DFT results

Compound  Symmetry  Functional  Remark  net spin moment [μB/atom]
V3O7  Pmm2, no. 25  r²SCAN+U+rVV10  the magnetic order is undecided  0.10
CaMg2Se3  P-3m1, no. 164  r²SCAN+rVV10  -  0.00
Cd2SeS  Pna21  r²SCAN+rVV10  -  0.00
Bi2Ti2O7  Cc  r²SCANh  -  0.00
Ga4GeTe2Se2  C2, no. 5  r²SCANh  -  0.00
CuAlSi2P4  I-4  HSE06 hybrid DFT  -  0.00
AlTaO4  I41md, no. 109  r2SCAN meta-GGA  -  0.00
diaspore (AlO(OH))  Pnma, no. 62  r2SCAN meta-GGA  -  0.00
CaCo2Si2  I4/mmm  r2SCAN meta-GGA  -  0.00
double perovskite Ba2MgWO6  Fm-3m  r²SCANh  -  0.00
Rb2KBa2W2O8(AsO4)  P-1  r2SCAN meta-GGA  -  0.00
Fe2MnGa  P4/mmm, no. 123  r2SCAN meta-GGA  -  2.04